{"formula": "Sn3Te4", "sg": "R-3m", "xc": "r2SCAN+rVV10", "formation enthalpy [eV/atom]": -0.25}
{"formula": "AlGeTe3", "sg": "P-31m", "xc": "r2SCAN meta-GGA", "formation enthalpy [eV/atom]": -0.30}
{"formula": "rocksalt tantalum carbide", "xc": "r2SCAN+rVV10", "formation enthalpy [eV/atom]": -0.72, "observed": "formation enthalpy = -35 kcal/mol (298 K)"}
{"formula": "CaAgSi2", "sg": "Cmcm", "xc": "r2SCAN meta-GGA", "formation enthalpy [eV/atom]": -0.26}